Simulation summary

ordered HfRu2Sn0.5Ge0.5 (No. 123)
functional: r2SCAN
shear modulus: 118 GPa
Young's modulus: 302 GPa

intermetallic Sr3ThAl8 (No. 51)
functional: r2SCAN
net moment: 0.00 μB per atom

In3Pt3Ni2Zr5Sb2 (No. 5)
functional: r2SCAN
shear modulus: 52 GPa
Young's modulus: 138 GPa

lead indium chloride (PbInCl3) (No. 62)
functional: r²SCAN+rVV10
density: 4.74 g/cm³
energy above competing phases: 54 meV/atom
cohesive energy: 3.17 eV/atom

LiTaO2 (P63/mmc)
functional: r2SCAN
mean surface energy of the equilibrium shape: 1.63 J/m²
share of the equilibrium shape on its main form of face: 40 %
flatness of the equilibrium shape: 1.51
elongation of the equilibrium shape: 1
sphericity of the equilibrium shape: 0.87
formation energy of a 5 nm particle: -2.459 eV per atom

Li6La2Al6Ti2O19 (R-3)
functional: r²SCAN+U
volume: 9.7 Å³ per atom

AuZnAl (F-43m)
functional: r2SCAN
volume: 18.1 Å³ per atom

TaInNiMgO6 (No. 146)
functional: r2SCAN
remark: the magnetic order is undecided
largest atomic moment: 1.64 μB
magnetisation: 0.21 T
lead of parallel spins over the best other order: 0.0 meV per magnetic atom